Simulation summary

Crystal  Case  Theory  Remark  Result
Ge(100)-(2×1), with one H on each dimer atom  etch step (*Ge)2Ge(OH)2 + H2O(g) → (*Ge)Ge(OH)3 + *GeH (H2O breaking the Ge-Ge back bond; once the site has reacted with 1 H2O), 1.28 nm² cell  HSE06-D3(BJ)//r2SCAN+rVV10 with a ωB97M-V cluster correction  r2SCAN+rVV10 missed its lab check on barriers  activation barrier (from the adsorbed state) 1.73 eV; transition-state energy (relative to the separated reactants) 1.27 eV; reverse barrier 1.11 eV
β-Si3N4(10-10) with 4.5 NH2 and 4.5 NH per nm²  etch step (*N)3Si(NH2) + HF(g) + HF(g) → (*N)3SiF + HF(g) + NH3(g) (HF replacing NH2, with a second HF as the proton's relay), 1.32 nm² cell  r2SCAN+rVV10  this method missed its lab check on barriers; a higher saddle may lie on the way; the saddle covers only a later part of the step; the saddle covers only part of the step  activation barrier (from the adsorbed state) 1.06 eV; transition-state energy (relative to the separated reactants) -0.92 eV; reverse barrier (from the adsorbed products) 1.05 eV
otherwise clean Si(001)-2×1 with rebonded SB steps  reaction PH2* → PH* + H* (decomposition of an adsorbed fragment; the group's H moves to a surface Si atom that is three or more bonds from its site, and its P atom bonds to a surface Si atom that is bonded to its site) at two neighbouring rebonded atoms at a step's foot (Si-PH2 and Si-H), 4.73 nm² cell  r2SCAN+rVV10  this method missed its lab check on barriers; a bare dimer is flat rather than buckled in some state; a spin crossing wasn't calculated; the steps were kept buckled, though a level form with spins is lower in some methods  activation barrier 1.16 eV; reverse barrier 1.87 eV
α-cristobalite SiO2(101) surface with 4.9 single silanol groups/nm²  reaction Zn-O-H* + GaMe3 → Zn-O-GaMe2* + CH4 (next cycle's ligand exchange; following O-H* + ZnMe2 → O-ZnMe* + CH4 and then O-ZnMe* + H2O → O-Zn(OH)* + CH4; the grafted Zn is bonded to one O and one OH of the surface), 1.63 nm² supercell  HSE06-D3(BJ)//r2SCAN+rVV10  r2SCAN+rVV10 missed its lab check on barriers; a higher saddle may lie on the way; a lower path may exist  activation barrier (from the adsorbed state) 1.17 eV; transition-state energy (relative to the separated reactants) 0.07 eV; reverse barrier (from the adsorbed products) 1.41 eV
fluorinated bixbyite In2O3(111), with 3.4 F per nm²  ligand transfer F* + AlH(CH3)2 → H* + AlF(CH3)2, which hands H to a top In atom (originally bonded to 3 O and 3 F), 1.78 nm² cell  HSE06-D3(BJ)//r2SCAN+rVV10  r2SCAN+rVV10 missed its lab check on barriers; a higher saddle may lie on the way; a lower path may exist; the barrier may be largely the molecule's release from another site; the reagent may bind far more strongly at the surface's O  activation barrier (from the adsorbed state) 1.20 eV; overall barrier (largest rise from any state to a later one, desorption included) 2.18 eV
amorphous GeSe  reaction Ge-Se + H2 → Ge-H + H-Se of one molecule with one Ge-Se bond, at one 2.52 Å bond picked as typical, with the attacked Ge bonded to 3 Se, and the leaving Se to 2 Ge at an angle of 109° to the bond  rev-vdW-DF2 on r2SCAN+rVV10 geometries  barely checked against measurements; a learned potential made the glass; probably about 0.2 eV too low, to judge by coupled cluster on molecules; the attacked bond doesn't fully break  activation barrier (from the molecule's lowest state beside the bond) 1.43 eV
hydroxylated monoclinic HfO2(-111), with 2.3 terminal OH and 2.3 bridging OH per nm²  reaction O-H* + TaF5 → O-TaF4* + HF (first ligand exchange), 1.31 nm² cell  r2SCAN+rVV10  this method missed its lab check on barriers; a higher saddle may lie on the way; a lower path may exist  activation barrier (from the adsorbed state) 1.29 eV; transition-state energy (relative to the separated reactants) -2.53 eV; reverse barrier (from an intermediate) 0.72 eV; overall barrier (largest rise from any state to a later one, desorption included) 2.00 eV
zinc-blende ZnS(110), with one H2S for each top Zn, a third of them split into SH and H  reaction S-H* + AlMe3 → S-AlMe2* + CH4 (first ligand exchange), 1.22 nm² surface cell  rev-vdW-DF2//r2SCAN+rVV10  r2SCAN+rVV10 missed its lab check on barriers; the reference surface relaxed to a lower form  activation barrier (from the adsorbed state) 0.27 eV; transition-state energy (relative to the separated reactants) -0.59 eV; reverse barrier (from the adsorbed products) 1.91 eV